First-principles data

GePoO4 (space group I41/amd) / r2SCAN shifted to the HSE06 gap with spin–orbit coupling / refractive index at 589 nm (across c) 2.39 / refractive index at 589 nm (along c) 2.42
Hg4SiS6 (space group Cc) / r2SCAN shifted to the HSE06 gap / refractive index at 589 nm (at 33° from a) 2.84 / refractive index at 589 nm (along b) 2.87 / refractive index at 589 nm (at 53° from c) 2.94
C12H24Cl2N4NiO18Sr2 (space group P-1) / r2SCAN+U+rVV10 shifted to the HSE06 gap / refractive index at 589 nm (at 31° from b) 1.55 / refractive index at 589 nm (at 43° from a) 1.71 / refractive index at 589 nm (at 18° from c) 1.77
TlAg2(CO3)2 (space group P-1) / r2SCAN shifted to the HSE06 gap / refractive index at 589 nm (at 12° from a) 0.99 / refractive index at 589 nm (at 22° from c) 1.35 / refractive index at 589 nm (at 58° from b) 1.89
BP2H5 (space group P1) / r2SCAN+rVV10 shifted to the HSE06 gap / refractive index at 589 nm (nearly perpendicular to the ab plane) 1.93 / refractive index at 589 nm (at 11° from b) 2.03 / refractive index at 589 nm (at 23° from a) 2.18
Rb2TeBr4F2 (space group C2/m) / r2SCAN+rVV10 shifted to the HSE06 gap / refractive index at 589 nm (at 51° from a) 1.76 / refractive index at 589 nm (at 38° from c) 2.31 / refractive index at 589 nm (along b) 2.47
Na3P (space group P63cm) / r2SCAN shifted to the HSE06 gap / refractive index at 589 nm (across c) 2.85 / refractive index at 589 nm (along c) 3.07
SrPbI4 (space group P2/m) / r2SCAN shifted to the HSE06 gap with spin–orbit coupling / refractive index at 589 nm (at 4° from a) 2.33 / refractive index at 589 nm (nearly perpendicular to the ab plane) 2.37 / refractive index at 589 nm (along b) 2.43
C22H40N10O8 (space group P-1) / r2SCAN+rVV10 shifted to the HSE06 gap / refractive index at 589 nm (at 37° from b) 1.59 / refractive index at 589 nm (at 53° from b) 1.73 / refractive index at 589 nm (at 42° from c) 1.83
V2BrCl3 (space group C2/m) / r2SCAN+U+rVV10 shifted to the HSE06 gap / refractive index at 589 nm (perpendicular to the bc plane) 1.87 / refractive index at 589 nm (along b) 1.95 / refractive index at 589 nm (along c) 1.95
Sr2PAt (space group R-3m) / r2SCAN+rVV10 shifted to the HSE06 gap / refractive index at 589 nm (across c) 2.62 / refractive index at 589 nm (along c) 2.59
Bi3GaO6 (space group P21/c) / r2SCAN shifted to the HSE06 gap with spin–orbit coupling / refractive index at 589 nm (at 46° from c) 2.80 / refractive index at 589 nm (at 13° from a) 2.82 / refractive index at 589 nm (along b) 2.82
PaBr4 (space group I41/amd) / r2SCAN+rVV10 shifted to the HSE06 gap / refractive index at 589 nm (across c) 2.07 / refractive index at 589 nm (along c) 2.01
KCeI4 (space group C2/m) / r2SCAN+rVV10 shifted to the HSE06 gap / refractive index at 589 nm (at 24° from a) 1.80 / refractive index at 589 nm (along b) 1.83 / refractive index at 589 nm (at 36° from c) 1.86
CsK(NO3)2 (space group C2/c) / r2SCAN shifted to the HSE06 gap / refractive index at 589 nm (at 30° from c) 1.39 / refractive index at 589 nm (along b) 1.59 / refractive index at 589 nm (at 50° from a) 1.61
NaCaScF6 (space group P42nm) / r2SCAN shifted to the HSE06 gap / refractive index at 589 nm (across c) 1.42 / refractive index at 589 nm (along c) 1.44
K2VS2F (space group P-3m1) / r2SCAN shifted to the HSE06 gap / refractive index at 589 nm (across c) 3.46 / refractive index at 589 nm (along c) 2.05
Sr2YInTe5 (space group Cmc21) / r2SCAN+rVV10 shifted to the HSE06 gap / refractive index at 589 nm (along a) 3.19 / refractive index at 589 nm (along b) 3.01 / refractive index at 589 nm (along c) 3.41
Ba2Sr2CaTi5O15 (space group Pm) / r2SCAN shifted to the HSE06 gap / refractive index at 589 nm (at 30° from c) 2.25 / refractive index at 589 nm (at 31° from a) 2.30 / refractive index at 589 nm (along b) 2.30
CrV4S8 (space group P63/mmc) / r2SCAN shifted to the HSE06 gap / refractive index at 589 nm (across c) 3.76 / refractive index at 589 nm (along c) 3.12
ZnGa2Se3S (space group P1) / r2SCAN shifted to the HSE06 gap / refractive index at 589 nm (at 35° from b) 2.67 / refractive index at 589 nm (at 18° from a) 2.69 / refractive index at 589 nm (at 56° from c) 2.70
BaPa(PO4)2 (space group C2/c) / r2SCAN shifted to the HSE06 gap / refractive index at 589 nm (nearly perpendicular to the bc plane) 1.74 / refractive index at 589 nm (at 9° from c) 1.76 / refractive index at 589 nm (along b) 1.77
Ag2VO(P2O7) (space group P21/c) / r2SCAN+U shifted to the HSE06 gap / refractive index at 589 nm (at 31° from c) 1.82 / refractive index at 589 nm (at 40° from a) 1.92 / refractive index at 589 nm (along b) 1.94
Sr6MgW4O18 (space group P1) / r2SCAN+U shifted to the HSE06 gap / refractive index at 589 nm (at 37° from a) 2.10 / refractive index at 589 nm (at 40° from b) 2.11 / refractive index at 589 nm (at 37° from c) 2.41